Relaxed structures from a DFT study of interstitial Ge at the 90° Shockley partial in Si (Fd-3m)

They can include metastable forms and reference structures, such as a clean host or a free molecule. Learned potentials proposed many of the starting structures, and made any amorphous part.

The defect in the dipole's cell (GeSi576, charge +2, net moment 0.7 μB), relaxed in r2SCAN:
577
Lattice="18.8602 -18.9094 0.0129 21.0645 18.9094 -0.0214 0 0 15.3992" pbc="T T T"
Si 19.648 -16.151 0.016
Si 21.837 -15.35 0.017
Si 21.74 -12.992 0.008
Si 17.296 -12.204 0.006
Si 23.926 -12.164 0.005
Si 17.261 -9.839 0.004
Si 19.485 -9.057 0.003
Si 19.512 -6.695 0.004
Si 8.263 -5.887 0.005
Si 21.738 -5.908 -0.001
Si 34.827 -3.64 0.041
Si 15.163 -3.533 0
Si 21.833 -3.549 -0.001
Si 3.692 -2.76 0.018
Si 17.435 -2.759 0.001
Si 17.73 -0.409 0.01
Si 24.361 -0.409 0.039
Si 36.743 -0.411 0.011
Si 1.107 0.397 0.033
Si 19.968 0.395 0.001
Si 26.64 0.357 0.04
Si 34.53 0.364 0.007
Si 20.255 2.746 0.005
Si 27.004 2.707 0.032
Si 7.343 2.788 -0.001
Si 13.742 2.892 0.012
Si 22.504 3.542 0.01
Si 29.32 3.458 0.025
Si 15.95 3.604 0.002
Si 29.357 5.847 0.017
Si 16.016 5.939 -0.001
Si 22.618 5.901 0.002
Si 31.61 6.647 -0.008
Si 18.226 6.707 -0.003
Si 24.862 6.675 0.01
Si 24.896 9.043 0.001
Si 18.253 9.053 -0.003
Si 13.851 9.822 0.002
Si 20.46 9.846 -0.006
Si 27.131 9.823 0.006
Si 13.835 12.156 0.007
Si 20.431 12.202 -0.007
Si 27.108 12.2 -0.004
Si 16.031 12.934 0.011
Si 22.64 12.991 -0.007
Si 22.548 15.351 -0.006
Si 18.122 16.134 0.004
Si 3.366 -0.4 0.082
Si 7.634 0.425 0.072
Si 13.343 0.611 0.262
Si 11.132 0.615 1.255
Si 31.4 0.412 1.568
Si 11.719 -3.43 1.803
Si 10.576 2.867 1.757
Si 16.33 -16.139 1.934
Si 18.533 -15.344 1.94
Si 18.422 -12.989 1.933
Si 25.027 -12.957 1.917
Si 13.955 -12.201 1.931
Si 20.629 -12.207 1.931
Si 20.585 -9.854 1.927
Si 13.918 -9.826 1.922
Si 27.19 -9.812 1.895
Si 22.791 -9.068 1.926
Si 29.409 -9.081 1.909
Si 9.433 -9.046 1.934
Si 16.151 -9.043 1.933
Si 29.401 -6.755 1.909
Si 16.172 -6.674 1.936
Si 22.801 -6.727 1.925
Si 9.438 -6.641 1.924
Si 25.011 -5.973 1.911
Si 31.589 -5.959 1.942
Si 18.415 -5.904 1.932
Si 11.688 -5.829 1.864
Si 25.043 -3.643 1.911
Si 31.57 -3.611 1.93
Si 4.842 -3.536 1.947
Si 18.511 -3.542 1.938
Si 27.246 -2.95 1.913
Si 20.759 -2.755 1.93
Si 33.73 -2.792 1.948
Si 14.054 -2.706 1.905
Si 20.995 -0.401 1.943
Si 23.242 0.4 1.929
Si 37.77 0.418 1.934
Si 23.598 2.744 1.935
Si 30.664 2.682 1.861
Si 4.081 2.761 1.933
Si 16.963 2.75 1.93
Si 19.187 3.542 1.931
Si 25.89 3.501 1.949
Si 32.891 3.527 1.907
Si 6.234 3.609 1.902
Si 12.71 3.729 1.915
Si 19.298 5.898 1.924
Si 25.983 5.874 1.934
Si 32.796 5.895 1.91
Si 12.733 6.037 1.92
Si 28.248 6.626 1.949
Si 14.948 6.739 1.922
Si 21.521 6.695 1.924
Si 8.347 6.772 1.854
Si 28.27 9.027 1.932
Si 14.955 9.068 1.924
Si 21.56 9.055 1.921
Si 17.161 9.834 1.924
Si 23.784 9.843 1.922
Si 17.134 12.173 1.929
Si 23.763 12.209 1.921
Si 19.322 12.987 1.919
Si 25.986 13.006 1.92
Si 19.234 15.341 1.92
Si 21.42 16.144 1.919
Si 21.125 18.506 1.934
Si 7.065 -2.708 1.954
Si 27.513 -0.648 1.985
Si 14.522 -0.377 2.006
Si 33.55 -0.427 1.971
Si 4.491 0.414 2.004
Si 16.739 0.396 1.959
Si 6.8 -0.342 2.108
Si 29.725 -0.575 2.743
Si 11.231 -0.345 3.461
Si 9.47 3.685 3.692
Si 26.086 -9.079 3.831
Si 12.781 -9.033 3.842
Si 26.078 -6.753 3.842
Si 12.791 -6.635 3.821
Si 28.298 -6.057 3.844
Si 28.262 -3.754 3.846
Si 24.052 -2.78 3.848
Si 30.372 -2.817 3.834
Si 10.661 -2.653 3.751
Si 26.5 0.315 3.849
Si 27.024 2.64 3.848
Si 13.681 2.78 3.821
Si 34.062 2.77 3.848
Si 29.414 3.274 3.846
Si 15.898 3.548 3.848
Si 36.273 3.573 3.848
Si 29.396 5.735 3.843
Si 15.993 5.899 3.842
Si 22.624 5.908 3.848
Si 9.45 6.011 3.757
Si 31.625 6.631 3.84
Si 18.208 6.681 3.846
Si 24.869 6.689 3.846
Si 11.644 6.778 3.839
Si 18.244 9.03 3.843
Si 11.64 9.1 3.839
Si 24.912 9.064 3.843
Si 13.852 9.845 3.84
Si 20.45 9.836 3.844
Si 27.152 9.861 3.841
Si 13.836 12.18 3.84
Si 20.425 12.193 3.842
Si 27.151 12.253 3.84
Si 16.029 12.97 3.841
Si 22.631 12.985 3.843
Si 22.535 15.343 3.844
Si 18.137 16.149 3.844
Si 19.651 -16.144 3.871
Si 21.839 -15.345 3.87
Si 15.097 -12.978 3.859
Si 21.734 -12.994 3.859
Si 17.314 -12.197 3.863
Si 23.928 -12.2 3.853
Si 10.55 -9.874 3.855
Si 23.885 -9.857 3.85
Si 17.271 -9.835 3.857
Si 19.492 -9.059 3.855
Si 19.515 -6.7 3.855
Si 15.052 -5.873 3.861
Si 21.737 -5.914 3.852
Si 8.326 -5.807 3.858
Si 21.828 -3.558 3.854
Si 34.832 -3.592 3.853
Si 15.121 -3.497 3.868
Si 8.315 -3.391 3.852
Si 3.67 -2.764 3.863
Si 17.412 -2.748 3.866
Si 3.351 -0.403 3.878
Si 17.695 -0.397 3.93
Si 24.266 -0.424 3.851
Si 36.754 -0.395 3.868
Si 1.124 0.408 3.867
Si 13.426 0.423 3.9
Si 19.954 0.396 3.893
Si 34.547 0.442 3.86
Si 20.258 2.746 3.858
Si 7.296 2.893 3.856
Si 22.505 3.545 3.852
Si 7.703 0.603 4.125
Si 29.706 -0.524 4.973
Si 9.907 0.606 5.123
Si 10.446 2.851 5.623
Si 11.708 -3.44 5.737
Si 27.499 -0.641 5.726
Si 33.544 -0.429 5.741
Si 25.893 3.501 5.749
Si 12.658 3.586 5.748
Si 28.249 6.621 5.74
Si 8.358 6.748 5.708
Si 28.269 9.022 5.749
Si 16.332 -16.141 5.807
Si 18.535 -15.348 5.804
Si 18.424 -12.991 5.794
Si 25.023 -12.946 5.794
Si 13.952 -12.203 5.783
Si 20.631 -12.208 5.79
Si 20.586 -9.854 5.785
Si 13.917 -9.828 5.768
Si 27.195 -9.828 5.752
Si 9.432 -9.053 5.778
Si 22.792 -9.069 5.777
Si 29.404 -9.066 5.778
Si 16.152 -9.049 5.78
Si 9.435 -6.651 5.779
Si 16.177 -6.682 5.777
Si 22.802 -6.725 5.781
Si 29.397 -6.744 5.784
Si 25.011 -5.965 5.773
Si 18.419 -5.91 5.78
Si 31.582 -5.94 5.752
Si 11.681 -5.837 5.76
Si 18.521 -3.551 5.781
Si 25.046 -3.635 5.785
Si 31.558 -3.588 5.762
Si 4.825 -3.548 5.779
Si 27.255 -2.949 5.784
Si 20.768 -2.758 5.783
Si 33.726 -2.791 5.755
Si 7.035 -2.709 5.77
Si 14.014 -2.7 5.817
Si 21.038 -0.406 5.799
Si 4.321 0.406 5.838
Si 23.271 0.398 5.789
Si 37.795 0.418 5.795
Si 16.945 2.744 5.778
Si 23.604 2.745 5.768
Si 30.658 2.681 5.837
Si 4.079 2.771 5.787
Si 19.177 3.535 5.775
Si 32.888 3.523 5.786
Si 6.238 3.627 5.801
Si 12.702 5.932 5.751
Si 19.293 5.893 5.771
Si 25.984 5.874 5.758
Si 32.792 5.893 5.771
Si 14.916 6.696 5.759
Si 21.517 6.69 5.768
Si 14.939 9.037 5.753
Si 21.558 9.051 5.767
Si 17.148 9.819 5.759
Si 23.781 9.838 5.765
Si 17.129 12.164 5.753
Si 23.757 12.203 5.765
Si 19.319 12.983 5.765
Si 25.977 12.998 5.76
Si 19.236 15.34 5.766
Si 21.425 16.145 5.773
Si 21.167 18.513 5.791
Si 6.53 -0.375 5.889
Si 14.254 -0.338 5.948
Si 16.571 0.403 5.852
Si 31.399 0.413 6.155
Si 9.816 -0.377 7.308
Si 10.41 -2.685 7.594
Si 9.467 3.675 7.583
Si 9.442 5.998 7.635
Si 19.648 -16.15 7.736
Si 21.837 -15.35 7.728
Si 15.074 -12.998 7.717
Si 21.74 -12.991 7.717
Si 17.295 -12.205 7.718
Si 23.926 -12.164 7.711
Si 10.549 -9.866 7.708
Si 17.26 -9.839 7.712
Si 23.898 -9.821 7.705
Si 12.785 -9.056 7.694
Si 19.485 -9.057 7.71
Si 26.107 -9.042 7.679
Si 12.813 -6.67 7.672
Si 19.512 -6.695 7.712
Si 26.125 -6.702 7.695
Si 8.263 -5.887 7.702
Si 15.067 -5.9 7.704
Si 21.739 -5.908 7.708
Si 28.341 -5.944 7.711
Si 28.393 -3.602 7.719
Si 34.824 -3.637 7.665
Si 8.188 -3.514 7.696
Si 15.163 -3.533 7.704
Si 21.835 -3.548 7.716
Si 3.691 -2.76 7.723
Si 17.435 -2.76 7.707
Si 24.065 -2.759 7.712
Si 17.73 -0.409 7.717
Si 24.362 -0.408 7.69
Si 36.738 -0.411 7.705
Si 19.967 0.395 7.708
Si 26.641 0.358 7.681
Si 34.521 0.361 7.705
Si 20.255 2.745 7.699
Si 27 2.707 7.669
Si 34.024 2.702 7.724
Si 7.343 2.788 7.7
Si 13.742 2.892 7.709
Si 29.318 3.447 7.677
Si 22.504 3.542 7.69
Si 36.235 3.546 7.714
Si 15.95 3.603 7.697
Si 29.357 5.839 7.674
Si 16.015 5.939 7.687
Si 22.617 5.901 7.692
Si 31.609 6.643 7.69
Si 11.647 6.743 7.673
Si 18.226 6.707 7.692
Si 24.862 6.674 7.681
Si 24.896 9.042 7.686
Si 11.642 9.067 7.677
Si 18.253 9.053 7.687
Si 13.85 9.826 7.666
Si 20.46 9.846 7.692
Si 27.131 9.823 7.674
Si 13.832 12.161 7.657
Si 20.43 12.202 7.692
Si 27.108 12.2 7.681
Si 16.029 12.937 7.668
Si 22.64 12.991 7.694
Si 22.547 15.351 7.699
Si 18.12 16.134 7.68
Si 30.61 -2.857 7.764
Si 3.364 -0.4 7.807
Si 1.105 0.398 7.782
Si 7.635 0.426 7.775
Si 13.344 0.61 7.962
Si 31.209 -0.623 8.227
Si 11.134 0.614 8.954
Si 11.719 -3.427 9.503
Si 33.305 -0.639 9.451
Si 10.578 2.864 9.455
Si 18.416 -12.996 9.643
Si 25.027 -12.961 9.62
Si 13.893 -12.262 9.637
Si 20.626 -12.203 9.638
Si 13.89 -9.868 9.627
Si 20.595 -9.845 9.632
Si 27.186 -9.822 9.6
Si 16.129 -9.068 9.637
Si 29.4 -9.096 9.617
Si 9.43 -9.041 9.632
Si 22.804 -9.043 9.631
Si 29.398 -6.775 9.624
Si 16.162 -6.691 9.64
Si 22.834 -6.692 9.63
Si 9.437 -6.638 9.624
Si 31.614 -6.088 9.633
Si 18.407 -5.912 9.637
Si 25.051 -5.907 9.62
Si 11.687 -5.826 9.565
Si 31.63 -3.791 9.639
Si 25.143 -3.555 9.628
Si 4.841 -3.545 9.647
Si 18.509 -3.547 9.644
Si 33.771 -2.925 9.612
Si 20.758 -2.754 9.638
Si 27.365 -2.781 9.64
Si 14.053 -2.703 9.607
Si 21.019 -0.4 9.64
Si 27.61 -0.432 9.645
Si 23.278 0.401 9.616
Si 23.594 2.75 9.614
Si 4.086 2.757 9.638
Si 16.967 2.756 9.629
Si 32.726 3.381 9.625
Si 19.194 3.545 9.63
Si 25.873 3.52 9.599
Si 6.236 3.606 9.605
Si 12.712 3.726 9.613
Si 32.719 5.798 9.615
Si 19.299 5.902 9.622
Si 25.973 5.89 9.607
Si 12.736 6.032 9.617
Si 14.95 6.736 9.607
Si 21.525 6.692 9.621
Si 28.227 6.671 9.597
Si 8.344 6.765 9.557
Si 14.956 9.063 9.597
Si 21.56 9.053 9.619
Si 28.258 9.054 9.603
Si 17.159 9.834 9.61
Si 23.787 9.836 9.617
Si 17.128 12.173 9.604
Si 23.762 12.202 9.619
Si 19.315 12.986 9.615
Si 25.987 12.996 9.615
Si 19.216 15.339 9.613
Si 21.403 16.14 9.619
Si 16.309 -16.163 9.661
Si 18.516 -15.355 9.655
Si 7.063 -2.712 9.655
Si 14.526 -0.375 9.708
Si 4.497 0.411 9.716
Si 16.742 0.401 9.664
Si 29.814 0.388 9.705
Si 37.665 0.383 9.687
Si 30.369 2.692 9.65
Si 21.06 18.496 9.662
Si 6.804 -0.345 9.812
Si 11.233 -0.344 11.159
Si 9.472 3.677 11.391
Si 23.901 -9.838 11.55
Si 12.772 -9.036 11.541
Si 26.102 -9.048 11.531
Si 26.12 -6.709 11.542
Si 12.79 -6.636 11.52
Si 28.333 -5.967 11.544
Si 28.398 -3.631 11.548
Si 30.61 -2.911 11.544
Si 10.66 -2.651 11.45
Si 24.082 -2.747 11.547
Si 30.794 -0.589 11.527
Si 24.321 -0.394 11.549
Si 26.552 0.41 11.546
Si 33.922 2.64 11.549
Si 13.685 2.782 11.521
Si 29.239 3.537 11.544
Si 36.167 3.489 11.547
Si 15.9 3.556 11.547
Si 15.992 5.91 11.541
Si 22.628 5.905 11.547
Si 29.326 5.897 11.54
Si 9.451 6 11.456
Si 31.596 6.634 11.539
Si 18.209 6.688 11.546
Si 24.874 6.682 11.546
Si 11.644 6.762 11.539
Si 18.238 9.04 11.542
Si 11.641 9.079 11.538
Si 24.912 9.058 11.543
Si 13.867 9.779 11.538
Si 20.449 9.834 11.543
Si 27.151 9.858 11.54
Si 13.862 12.09 11.537
Si 20.417 12.191 11.542
Si 27.15 12.249 11.539
Si 16.036 12.919 11.54
Si 22.627 12.977 11.542
Si 22.522 15.335 11.543
Si 18.122 16.14 11.544
Si 19.656 -16.149 11.57
Si 21.842 -15.342 11.569
Si 15.04 -13.045 11.559
Si 21.741 -12.989 11.559
Si 17.269 -12.234 11.562
Si 23.934 -12.187 11.553
Si 10.547 -9.872 11.554
Si 17.252 -9.864 11.556
Si 19.48 -9.069 11.555
Si 19.517 -6.706 11.554
Si 15.048 -5.875 11.56
Si 21.743 -5.904 11.552
Si 8.325 -5.807 11.558
Si 34.851 -3.658 11.554
Si 15.119 -3.497 11.568
Si 21.851 -3.547 11.554
Si 8.315 -3.393 11.551
Si 3.661 -2.775 11.563
Si 17.408 -2.745 11.566
Si 3.339 -0.414 11.576
Si 17.708 -0.394 11.629
Si 36.49 -0.437 11.568
Si 34.077 0.251 11.562
Si 1.106 0.399 11.565
Si 13.428 0.424 11.598
Si 19.975 0.397 11.592
Si 20.267 2.749 11.557
Si 26.948 2.749 11.551
Si 7.3 2.886 11.555
Si 22.518 3.542 11.553
Si 7.713 0.598 11.825
Si 9.913 0.604 12.825
Si 10.45 2.849 13.325
Si 27.191 -9.839 13.446
Si 11.708 -3.437 13.435
Ge 29.801 0.393 13.398
Si 37.694 0.383 13.438
Si 30.373 2.728 13.449
Si 12.661 3.583 13.449
Si 8.356 6.739 13.404
Si 16.312 -16.165 13.478
Si 18.518 -15.359 13.487
Si 18.418 -12.998 13.483
Si 25.023 -12.95 13.489
Si 13.895 -12.257 13.476
Si 20.628 -12.205 13.482
Si 13.892 -9.866 13.462
Si 20.594 -9.846 13.479
Si 16.131 -9.071 13.475
Si 29.395 -9.082 13.469
Si 9.429 -9.047 13.479
Si 22.804 -9.047 13.472
Si 29.395 -6.765 13.468
Si 16.167 -6.698 13.472
Si 22.831 -6.694 13.474
Si 9.434 -6.647 13.479
Si 31.612 -6.081 13.462
Si 18.412 -5.917 13.474
Si 25.046 -5.906 13.464
Si 11.68 -5.833 13.457
Si 31.629 -3.783 13.456
Si 4.825 -3.556 13.478
Si 18.519 -3.554 13.474
Si 25.135 -3.556 13.469
Si 33.774 -2.926 13.495
Si 20.767 -2.756 13.473
Si 27.358 -2.791 13.46
Si 7.034 -2.713 13.468
Si 14.012 -2.697 13.515
Si 21.063 -0.405 13.5
Si 27.566 -0.445 13.462
Si 4.329 0.403 13.522
Si 16.574 0.408 13.547
Si 23.308 0.399 13.5
Si 4.083 2.767 13.481
Si 16.948 2.751 13.478
Si 23.6 2.75 13.489
Si 32.731 3.39 13.47
Si 19.183 3.538 13.476
Si 25.876 3.522 13.501
Si 6.24 3.624 13.497
Si 32.721 5.805 13.466
Si 12.705 5.928 13.453
Si 19.295 5.897 13.472
Si 25.974 5.891 13.484
Si 14.918 6.692 13.471
Si 21.522 6.687 13.471
Si 28.228 6.669 13.487
Si 14.942 9.03 13.477
Si 21.558 9.048 13.468
Si 28.258 9.052 13.475
Si 17.147 9.818 13.472
Si 23.784 9.831 13.469
Si 17.124 12.162 13.476
Si 23.756 12.196 13.465
Si 19.314 12.981 13.469
Si 25.978 12.988 13.464
Si 19.22 15.337 13.472
Si 21.411 16.14 13.471
Si 21.106 18.502 13.461
Si 6.535 -0.379 13.582
Si 14.256 -0.335 13.646
Si 33.313 -0.642 13.671
Si 31.228 -0.635 14.899
Si 9.816 -0.377 15.008
Si 30.611 -2.865 15.339
Si 10.41 -2.685 15.294
Si 9.467 3.675 15.282
Si 9.442 5.998 15.333
Si 15.075 -12.997 15.399
Si 10.55 -9.863 15.403
Si 23.898 -9.822 15.399
Si 12.786 -9.054 15.388
Si 26.106 -9.044 15.369
Si 12.813 -6.669 15.366
Si 26.125 -6.704 15.381
Si 15.068 -5.899 15.399
Si 28.341 -5.945 15.385
Si 28.392 -3.604 15.383
Si 8.188 -3.514 15.395
Si 24.062 -2.759 15.39
Si 34.027 2.705 15.372
Si 36.237 3.548 15.377
Si 11.646 6.742 15.371
Si 11.643 9.066 15.373
